First-principles data

the first transition state in the aqueous cleavage of the Ga-P bond of Ga(OH)2(H2O)-PH2 (a cluster model of GaP) by OH⁻, 3 further explicit waters, etchant at 1 mol/L, hydrolysis; at this point: Ga-O forms and Ga-P breaks by B3LYP-D4/C-PCM -> internuclear distance of the scissile Ga–P bond to the leaving group 3.292 Å, imaginary frequency magnitude 99 cm⁻¹, incipient Ga–O bond length 1.975 Å, angle of the bond being formed to the leaving-group bond 72 °
4H-SiC in P63mc, hexagonal, O_C-P_Si associate, 4H polytype, charge +2, spin 1/2, on the hexagonal site of C and the quasi-cubic site of Si, about Cs symmetry, nucleus: Si with 4 C at 1.87 to 1.91 Å, 2.91 Å from the atom with the most spin by r2SCAN on HSE06 geometries -> atomic spin population (Voronoi partitioning) 0.026 electrons
a-InGaZnO (In:Ga:Zn = 2:3:1), O vacancy holding one H (charge 0; as H on metal; the missing O was bonded to 1 In and 2 Ga; nearest metals Ga at 1.8 Å, Ga at 1.9 Å, In at 2.2 Å, Ga at 3.5 Å and Ga at 3.8 Å) by HSE06 on r2SCAN geometries (remark: not checked against measurements; a learned potential made the glass; this form is never the stable one in HSE06) -> RMS field spread σB of the whole In, Ga and H EPR hyperfine pattern about its center of gravity 65.4 mT, standard deviation of the complete electron paramagnetic resonance line shape from hyperfine coupling to all indium, gallium and hydrogen nuclei but the single largest contributor 28.2 mT, participation ratio P of the spin distribution (~170-atom cell, whole cell = 1) 0.043
free-standing 2H-MoS2 monolayer with Co at the S site by rev-vdW-DF2 (remark: a lower bound, as the guest's own compounds aren't counted; not checked against measurements) -> formation energy E_f of the neutral defect in the Mo-rich limit, relative to hcp Co 2.78 eV, formation energy E_f of the neutral defect in the S-rich limit, relative to hcp Co 4.11 eV
Pd2Si in P-62m, jump of one host Pd atom into a neighboring Pd vacancy, 2.85 Å jump with fractional vector 0.26, 0.39, 0.5, from the 3f Pd site to the 3g Pd site by GGA-PBEsol (remark: not checked against measurements; the crystal distorts easily, so it may depend on the cell; may depend on the cell's size; another atom leaves its site on the way) -> migration energy Em 1.34 eV, reverse migration barrier 1.35 eV
nonpolar orthorhombic Pbcn polymorph of HfO2 at an Ti cation fraction of 9.38%, no applied stress, one SQS realization with cell contents Hf29Ti3O64 by GGA-PBEsol (remark: not checked against measurements) -> energy relative to the polar orthorhombic Pca2_1 phase 34.1 meV per formula unit
cubic rocksalt (B1) AlN with zinc and zirconium substituting 4.17% and 4.17% of the cations, respectively, no applied stress, one SQS realization with cell contents Al44Zn2Zr2N48 by GGA-PBEsol (remark: the same calculation in r2SCAN+rVV10 missed its lab check) -> relative energy with respect to the wurtzite phase 222.9 meV per formula unit
neutral S atom interacting with a neutral Ti atom in vacuum, vs. Ecm, classical scattering on the repulsive part of V(r), lowest state found by scalar-relativistic LDA (remark: not checked against measurements) -> transport cross section at 100 eV 3.12 Å², transport cross section at 300 eV 1.89 Å², transport cross section at 1000 eV 0.879 Å², transport cross section at 3000 eV 0.390 Å²